Simulation summary

We ran HSE06 on I2 Mn1 O6 (No. 4) and found that its net magnetization is 0.0 μ_B/atom.

When titanium tungsten sulfide (Ti15WS32) (No. 166) is calculated with r2SCANh (remark: the magnetic order is undecided), the net magnetization is 0.0 μ_B/atom.

We ran r2SCAN+rVV10 on gold indium tin sulfide (AuIn31Sn16S16) (No. 1) and found that its net magnetization is 0.0 μ_B/atom.

When C1 S1 Y2 (No. 166) is calculated with r²SCAN, the net magnetization is 0.0 μ_B/atom.

When 6H-BaTcO3 (P63/mmc) is calculated with r2SCAN+rVV10, the net magnetization is 0.0 μ_B/atom.

We ran r²SCAN on zirconium iron germanide (ZrFe3Ge2) (No. 59) and found that its net magnetization is 1.0 μ_B/atom.

When Ag4Bi2O5 (Pnna) is calculated with HSE06, the net magnetization is 0.0 μ_B/atom.

When wurtzite-derived Mg2PN3 is calculated with r²SCAN, the net magnetization is 0.0 μ_B/atom.